Calculated properties

* TiV2SiC4 (space group P3m1): DFT-r2SCAN (remark: without LO-TO splitting) highest Γ-point phonon frequency 792 cm-1
* MnFeGa2 (space group Fm-3m), constrained to the MnFeAl2 lattice: DFT-r2SCAN density of states within about 0.2 eV of the Fermi energy 0.707 states/eV per atom, mean Fermi speed 4.082 10⁵ m/s, spin polarisation near the Fermi level -55.67 %, highest spin magnetic moment among all atomic sites 3.383 μB
* Nb2H (space group C222): DFT-HSE06 bulk modulus B 193 GPa
* ordered BeSn0.5Si0.5As2 (space group I-4), +1.6% equibiaxial strain in (110), other strain components zero: DFT-PBEsol min. optical phonon freq. at Γ (imag. as negative) 92.92 cm-1